Computed values

crystal & space group & system & theory & remark & result \\
\hline
Cr2NiB2 & Immm & Co substituting for Ni, 1 in 7 & MS-B86bl & - & D(E) averaged from about 0.4 eV below to about 0.4 eV above E$_{F}$ 0.598 states/eV per atom \\
orthorhombic P$_{2}$S$_{3}$ & Pmn2$_{1}$ & - & HSE06+D3 & - & unit cell dimension a 10.58 Å; cell parameter along the b axis 5.321 Å; cell length c 4.555 Å \\
Ba2Au & I4/mcm & - & PBEsol & - & C33 36.47 GPa; C44 4.25 GPa; Hill-averaged Poisson ratio 0.345; aggregate compressional wave velocity V$_{P}$ 2.235 km/s; isotropic aggregate V$_{S}$ 1.086 km/s; Debye temperature Θ$_{D}$ from the average sound velocity 107.7 K \\
monoclinic Sc$_{3}$AlSe$_{4}$Te$_{2}$ & C2 & - & PBEsol & - & bulk modulus B 45 GPa \\
Ba2RhPdGa & P4/nmm & Rb substituting for Ba (10-fold site), 12.5% Rb & r2SCAN & - & D(E) averaged from about 0.4 eV below to about 0.4 eV above E$_{F}$ 0.446 states/eV per atom \\
La2YLuO6 & R3 & - & r2SCAN & - & formation energy from the elements -3.8 eV atom⁻¹ \\
orthorhombic Zr$_{5}$Rh$_{2}$Pt & Fmmm & - & r2SCAN & - & unit cell dimension a 9.385 Å; cell parameter along the b axis 9.861 Å; cell length c 13.66 Å \\
MgZnSe2 & Cm & neutral Mg vacancy (site 2 of 4), 32-atom cell & r2SCAN & - & net magnetic moment of the simulation cell (spin only) 2 Bohr magnetons; highest spin moment of any atom 0.349 Bohr magnetons \\
TiPt2Al & P4/mmm & neutral Al-on-Ti antisite, under -1% of biaxial strain in the (001) plane, 48-atom cell & HISS & - & D(E) averaged from about 0.4 eV below to about 0.4 eV above E$_{F}$ 0.363 states/eV per atom \\
orthorhombic NiPd$_{4}$Ag$_{3}$ & Fmmm & - & MACE-MPA-0 (machine-learned potential) & - & V/N 16 Å³ per atom \\
(10$\bar{1}$0) hexagonal MgLaAg$_{2}$ surface & P6$_{3}$/mmc & 4.2 Å thick film & PBEsol & - & workfunction 3.1 eV \\
(10$\bar{1}$0) trigonal MgZn$_{2}$F$_{6}$ surface & P$\bar{3}$1m & 13.3 Å thick film & r2SCAN & - & E$_{surf}$ 0.9 J m⁻² \\
(110) tetragonal Sc$_{5}$AuAl$_{4}$ surface & P4/mmm & 9.5 Å thick film & r2SCAN+SOC & doubtful: it includes the strain energy of another functional's geometry & E$_{surf}$ 1.3 J m⁻² \\
trigonal Ni$_{5}$AgIn$_{9}$ & P31m & cadmium substitutional on indium (next to 1 Ag, 6 In and 4 Ni), doped with 5.56% cadmium & r2SCAN & - & unit cell dimension a 7.654 Å; cell length c 5.401 Å; mean dopant-site bond length (CN = 11) 2.953 Å; lattice volume change on a per-atom basis -0.120 % \\
tetragonal WPd$_{5}$Cu$_{4}$ & P4/mmm & neutral tungsten antisite on the copper site (site 1 of 2), calculated in a cell of 40 atoms & PBEsol & - & D(E) averaged from about 0.4 eV below to about 0.4 eV above E$_{F}$ 0.663 states/eV per atom \\
chalcopyrite CuInTe$_{2}$ & - & rhodium substitutional on indium, on 1 of 8 sublattice sites & PBEsol & - & calculated occupied-unoccupied gap 0.000 eV \\
monoclinic Hf$_{3}$PtS$_{4}$Te$_{4}$ & P2/m & freestanding sheet, 2L & r2SCAN+D3(BJ)-ATM & - & workfunction 5.0 eV \\
tetragonal Hf$_{2}$MoPd & P4/mmm & - & PBEsol & - & D(E) averaged from about 0.4 eV below to about 0.4 eV above E$_{F}$ 0.671 states/eV per atom \\
trigonal Mo$_{2}$C & P$\bar{3}$1m & manganese substitutional on molybdenum, on 1 of 18 sublattice sites & PBEsol & - & D(E) averaged from about 0.4 eV below to about 0.4 eV above E$_{F}$ 0.655 states/eV per atom; DOS spin polarization near E$_{F}$ 3.21 %; net magnetic moment of the simulation cell (spin only) 2.304 Bohr magnetons; highest spin moment of any atom 1.990 Bohr magnetons \\
(110) tetragonal HfIr$_{5}$Al$_{4}$ surface & P4/mmm & 6.3 Å thick film & r2SCAN & - & D(E) averaged from about 0.2 eV below to about 0.2 eV above E$_{F}$ 0.557 states/eV per atom \\
rhombohedral Po$_{2}$Bi$_{2}$S & R$\bar{3}$m & - & SG4 & doubtful: it includes the strain energy of another functional's geometry & formation energy from the elements -0.2 eV atom⁻¹ \\
(100) tetragonal CsAgCl$_{2}$ surface & - & 9.9 Å thick film & r2SCAN & - & E$_{surf}$ 0.2 J m⁻² \\
HfPt$_{2}$Cu & - & film, in (100) orientation,, ~8 Å thick ({110} of the parent tetragonal lattice), outermost Cu replaced by Zn & optB88-vdW & - & workfunction 4.9 eV \\
tetragonal Hf$_{2}$Ge & I4/mcm & palladium substitutional on germanium, doped with 12.5% palladium & HSE06 & - & D(E) averaged from about 0.4 eV below to about 0.4 eV above E$_{F}$ 0.454 states/eV per atom \\
rhombohedral CoPt$_{3}$Al$_{4}$ & R3 & - & r2SCAN & - & bulk modulus B 196 GPa \\
tetragonal Mg$_{2}$AgInTe$_{4}$ & I$\bar{4}$2m & germanium substitutional on indium, on 1 of 4 sublattice sites & PET-OMat-S (machine-learned potential) & - & substitution energy E$_{sub}$ 1.2 eV \\
(110) cubic HfPdAgIn surface & F$\bar{4}$3m & 11.6 Å thick film & HSE06 & - & D(E) averaged from about 0.2 eV below to about 0.2 eV above E$_{F}$ 0.415 states/eV per atom \\
ScPt6Zn & P4/mmm & Hg substituting for Zn, 1 in 4 & LDA & - & D(E) averaged from about 0.4 eV below to about 0.4 eV above E$_{F}$ 0.711 states/eV per atom \\
(10$\bar{1}$0) hexagonal Y$_{3}$PdAl$_{3}$Si$_{2}$ surface & P$\bar{6}$2m & 17.8 Å thick film & HSEsol & - & calculated E$_{gap}$ 0.0 eV \\
(010) orthorhombic TiTaNbMo$_{6}$ surface & Fmm2 & 13.3 Å thick film & HSE06 & - & calculated E$_{gap}$ 0.0 eV \\
calcite (CaCO$_{3}$) & - & sulfur substitutional on oxygen, on 1 of 24 sublattice sites & HSE06 & - & calculated largest spacing between adjacent energy levels near the Fermi level 5.709 eV; calculated occupied-unoccupied gap 5.709 eV \\
rhombohedral Y$_{2}$MnSnO$_{6}$ & R3 & neutral hydrogen in an interstitial position, calculated in a cell of 40 atoms & rev-vdW-DF2+U & - & net magnetic moment of the simulation cell (spin only) 19 Bohr magnetons; highest spin moment of any atom 4.626 Bohr magnetons \\